Relaxed structures from a DFT study of H2 adsorbed on bare Al(111)

They can include metastable forms and reference structures, such as a clean host or a free molecule. Learned potentials proposed many of the starting structures, and made any amorphous part.

A slab (Al64H2), relaxed in r2SCAN+rVV10 with the first 32 atoms held:
66
Lattice="11.281 0 0 -5.6405 9.7697 0 0 0 24" pbc="T T F"
Al 0 1.628 5
Al 2.82 1.628 5
Al 5.641 1.628 5
Al 8.461 1.628 5
Al -1.41 4.071 5
Al 1.41 4.071 5
Al 4.23 4.071 5
Al 7.051 4.071 5
Al -2.82 6.513 5
Al 0 6.513 5
Al 2.82 6.513 5
Al 5.641 6.513 5
Al -4.23 8.956 5
Al -1.41 8.956 5
Al 1.41 8.956 5
Al 4.23 8.956 5
Al 1.41 0.814 7.303
Al 4.23 0.814 7.303
Al 7.051 0.814 7.303
Al 9.871 0.814 7.303
Al 0 3.257 7.303
Al 2.82 3.257 7.303
Al 5.641 3.257 7.303
Al 8.461 3.257 7.303
Al -1.41 5.699 7.303
Al 1.41 5.699 7.303
Al 4.23 5.699 7.303
Al 7.051 5.699 7.303
Al -2.82 8.141 7.303
Al 0 8.141 7.303
Al 2.82 8.141 7.303
Al 5.641 8.141 7.303
Al 2.807 0.008 9.623
Al 5.627 0.008 9.623
Al 8.447 0.007 9.622
Al 11.268 0.007 9.623
Al 1.397 2.45 9.623
Al 4.217 2.45 9.623
Al 9.858 2.449 9.621
Al 7.037 2.45 9.623
Al -0.013 4.892 9.62
Al 2.807 4.892 9.623
Al 5.627 4.893 9.623
Al 8.446 4.893 9.623
Al -1.424 7.336 9.623
Al 1.397 7.335 9.621
Al 4.218 7.335 9.623
Al 7.037 7.335 9.624
Al -1.43 4.081 11.946
Al -0.019 6.525 11.946
Al -0.019 1.639 11.952
Al 2.801 1.639 11.953
Al 5.621 1.639 11.953
Al 8.442 1.639 11.951
Al 1.391 4.082 11.951
Al 4.211 4.081 11.953
Al 7.032 4.082 11.953
Al -2.839 6.524 11.954
Al 2.802 6.524 11.952
Al 5.622 6.524 11.954
Al -4.249 8.966 11.954
Al -1.429 8.966 11.954
Al 1.391 8.966 11.951
Al 4.212 8.966 11.952
H -0.572 5.197 15.276
H -0.433 5.076 15.997

A slab (Al64H2), relaxed in r2SCAN+rVV10 with the first 32 atoms held:
66
Lattice="11.281 0 0 -5.6405 9.7697 0 0 0 24" pbc="T T F"
Al 0 1.628 5
Al 2.82 1.628 5
Al 5.641 1.628 5
Al 8.461 1.628 5
Al -1.41 4.071 5
Al 1.41 4.071 5
Al 4.23 4.071 5
Al 7.051 4.071 5
Al -2.82 6.513 5
Al 0 6.513 5
Al 2.82 6.513 5
Al 5.641 6.513 5
Al -4.23 8.956 5
Al -1.41 8.956 5
Al 1.41 8.956 5
Al 4.23 8.956 5
Al 1.41 0.814 7.303
Al 4.23 0.814 7.303
Al 7.051 0.814 7.303
Al 9.871 0.814 7.303
Al 0 3.257 7.303
Al 2.82 3.257 7.303
Al 5.641 3.257 7.303
Al 8.461 3.257 7.303
Al -1.41 5.699 7.303
Al 1.41 5.699 7.303
Al 4.23 5.699 7.303
Al 7.051 5.699 7.303
Al -2.82 8.141 7.303
Al 0 8.141 7.303
Al 2.82 8.141 7.303
Al 5.641 8.141 7.303
Al 2.806 0.009 9.623
Al 5.628 0.008 9.622
Al 8.448 0.008 9.623
Al 11.267 0.008 9.623
Al 7.037 2.45 9.622
Al 9.858 2.45 9.623
Al 1.397 2.45 9.623
Al 4.216 2.451 9.623
Al -0.013 4.892 9.623
Al 2.807 4.893 9.623
Al 5.626 4.893 9.623
Al 8.448 4.891 9.62
Al -1.422 7.335 9.62
Al 1.397 7.335 9.623
Al 4.217 7.335 9.623
Al 7.036 7.336 9.621
Al -2.839 6.523 11.941
Al -1.429 8.967 11.949
Al -0.019 1.639 11.954
Al 2.801 1.639 11.953
Al 5.622 1.639 11.951
Al 8.442 1.639 11.953
Al -1.429 4.082 11.952
Al 1.391 4.082 11.954
Al 4.211 4.082 11.953
Al 7.032 4.082 11.95
Al -0.019 6.524 11.953
Al 2.801 6.524 11.954
Al 5.622 6.524 11.953
Al -4.249 8.967 11.952
Al 1.391 8.967 11.953
Al 4.212 8.967 11.954
H -2.806 7.493 15.26
H -2.744 7.213 15.946

A slab (Al64H2), relaxed in rev-vdW-DF2 with the first 32 atoms held:
66
Lattice="11.4311 0 0 -5.7155 9.8996 0 0 0 24.3192" pbc="T T F"
Al 0 1.65 5.066
Al 2.857 1.65 5.066
Al 5.716 1.65 5.066
Al 8.573 1.65 5.066
Al -1.429 4.125 5.066
Al 1.429 4.125 5.066
Al 4.286 4.125 5.066
Al 7.145 4.125 5.066
Al -2.857 6.6 5.066
Al 0 6.6 5.066
Al 2.857 6.6 5.066
Al 5.716 6.6 5.066
Al -4.286 9.075 5.066
Al -1.429 9.075 5.066
Al 1.429 9.075 5.066
Al 4.286 9.075 5.066
Al 1.429 0.825 7.4
Al 4.286 0.825 7.4
Al 7.145 0.825 7.4
Al 10.002 0.825 7.4
Al 0 3.3 7.4
Al 2.858 3.3 7.4
Al 5.716 3.3 7.4
Al 8.573 3.3 7.4
Al -1.429 5.775 7.4
Al 1.429 5.775 7.4
Al 4.286 5.775 7.4
Al 7.145 5.775 7.4
Al -2.857 8.249 7.4
Al 0 8.249 7.4
Al 2.858 8.249 7.4
Al 5.716 8.249 7.4
Al 7.154 2.47 9.748
Al -1.418 2.469 9.752
Al 1.438 2.469 9.753
Al 4.295 2.47 9.751
Al -2.848 4.945 9.752
Al 0.01 4.944 9.753
Al 2.867 4.944 9.754
Al 5.724 4.945 9.752
Al -4.277 7.419 9.753
Al -1.419 7.419 9.752
Al 1.439 7.418 9.753
Al 4.296 7.419 9.753
Al -5.706 9.894 9.753
Al -2.849 9.894 9.753
Al 0.009 9.893 9.751
Al 2.868 9.893 9.752
Al 0.022 1.637 12.124
Al 2.879 1.637 12.123
Al 5.736 1.637 12.114
Al 8.595 1.637 12.117
Al -1.407 4.112 12.123
Al 1.45 4.112 12.125
Al 4.308 4.112 12.123
Al 7.166 4.112 12.116
Al -2.836 6.587 12.122
Al 0.021 6.587 12.123
Al 2.879 6.587 12.125
Al 5.737 6.587 12.124
Al -4.265 9.062 12.124
Al -1.408 9.062 12.121
Al 1.451 9.062 12.122
Al 4.309 9.062 12.124
H 7.109 2.311 15.499
H 7.084 2.314 16.25

A slab (Al64H2), relaxed in vdW-DF2 with the first 32 atoms held:
66
Lattice="11.5698 0 0 -5.7849 10.0198 0 0 0 24.6144" pbc="T T F"
Al 0 1.67 5.128
Al 2.892 1.67 5.128
Al 5.785 1.67 5.128
Al 8.678 1.67 5.128
Al -1.446 4.175 5.128
Al 1.446 4.175 5.128
Al 4.338 4.175 5.128
Al 7.231 4.175 5.128
Al -2.892 6.68 5.128
Al 0 6.68 5.128
Al 2.892 6.68 5.128
Al 5.785 6.68 5.128
Al -4.338 9.185 5.128
Al -1.446 9.185 5.128
Al 1.446 9.185 5.128
Al 4.338 9.185 5.128
Al 1.446 0.835 7.49
Al 4.338 0.835 7.49
Al 7.231 0.835 7.49
Al 10.124 0.835 7.49
Al 0 3.34 7.49
Al 2.892 3.34 7.49
Al 5.785 3.34 7.49
Al 8.678 3.34 7.49
Al -1.446 5.845 7.49
Al 1.446 5.845 7.49
Al 4.338 5.845 7.49
Al 7.231 5.845 7.49
Al -2.892 8.349 7.49
Al 0 8.349 7.49
Al 2.892 8.349 7.49
Al 5.785 8.349 7.49
Al -1.42 2.491 9.869
Al 1.47 2.491 9.873
Al 4.36 2.492 9.87
Al 7.254 2.491 9.863
Al -2.868 4.998 9.868
Al 0.025 4.996 9.872
Al 2.915 4.997 9.873
Al 5.807 4.998 9.87
Al -4.316 7.502 9.871
Al -1.423 7.501 9.871
Al 1.47 7.5 9.872
Al 4.362 7.501 9.873
Al -5.761 10.006 9.872
Al -2.87 10.006 9.871
Al 0.023 10.005 9.868
Al 2.917 10.004 9.869
Al 0.041 1.646 12.282
Al 2.933 1.647 12.281
Al 5.824 1.647 12.268
Al 8.719 1.646 12.267
Al -1.406 4.152 12.278
Al 1.486 4.151 12.284
Al 4.379 4.152 12.281
Al 7.271 4.152 12.267
Al -2.852 6.657 12.278
Al 0.04 6.657 12.28
Al 2.933 6.657 12.284
Al 5.825 6.657 12.282
Al -4.298 9.161 12.283
Al -1.406 9.162 12.278
Al 1.487 9.161 12.278
Al 4.38 9.161 12.282
H 7.397 2.494 15.642
H 7.416 2.482 16.378
